DFT results

aluminum nitride, cadmium atom occupying an aluminum lattice site (Cd(Al)), in the q = -1 charge state by DFT-PBEsol (remark: from a small supercell, whose images affect the defect strongly) => distance from Cd to N (the 3 nearest N) 2.15 Å, stretching force constant between Cd and N (the 3 nearest N) 8.1 eV/Å², distance from Cd to N (the 4th nearest N) 2.18 Å, stretching force constant between Cd and N (the 4th nearest N) 6.6 eV/Å²